DFT results

Within PBEsol on HSE06 geometries, a C_O-Al_Zr pair in monoclinic ZrO2 (charge +2, spin 1/2, on the O site with 3 Zr at a mean 2.09 Å, about C1 symmetry, nucleus: Zr with 7 O at 2.08 to 2.30 Å, 3.21 Å from the atom with the most spin) is found to have a CQ(⁹¹Zr) of -31.1 MHz and a net spin within the atom's Voronoi cell of 0.016 electrons.
A Mg_Hf-La_Hf pair in ordered Hf0.5Zr0.5O2 (space group Pc) (polar orthorhombic phase, Hf and Zr in alternate (001) planes, charge 0, spin 1/2, about C1 symmetry, nucleus: Zr with 7 O at 2.05 to 2.27 Å, 2.09 Å from the atom with the most spin) was studied in r2SCAN on HSE06 geometries (remark: a lower, rearranged state exists), where its CQ(⁹¹Zr) equals 25.3 MHz and its net spin within the atom's Voronoi cell equals -0.013 electrons.